| compound | case | theory | remark | result |
|---|---|---|---|---|
| bare hexagonal La2O3(0001) | etch step *OH + *OH → *O + H2O(g) (H2O forming from OH and a neighbouring OH; once the site has reacted with 2 HCl), 1.20 nm² cell | r2SCAN+rVV10 | other bonds change too | O-H distance at the transition state (a bond that the reaction forms) 1.12 Å; scissile O–H bond length in the transition structure 1.29 Å; O-La distance at the transition state (a bond that the reaction breaks, shortest of 3) 3.01 Å; O-La distance at the transition state (a bond that the reaction breaks, longest of 3) 5.52 Å; TS imaginary frequency (lower bound) 235 cm⁻¹ |
| pristine Al(111) surface | reaction OH* → O* + H* (ligand's decomposition on a metal; following H2O → OH* + H), surface supercell of 1.10 nm² | r2SCAN+rVV10 | - | TS bond length of the O–H bond that is cleaved 1.41 Å; lower bound on the TS imaginary frequency 1381 cm⁻¹ |
| OH-terminated α-cristobalite SiO₂(101) with 4.9 OH nm⁻² as single silanols | reaction O-SiHCl2* + OH → O-SiCl2* + H2O (hydrogen abstraction by a radical; following O-H* + SiHCl3 → O-SiHCl2* + HCl; the grafted Si is bonded to one O of the surface), simulation cell of area 1.63 nm² | r2SCAN+rVV10 | the saddle covers only a later part of the step | TS bond length of the new O-H bond 1.28 Å; TS bond length of the scissile Si-H bond 1.72 Å; TS imaginary frequency (lower bound) 1150 cm⁻¹ |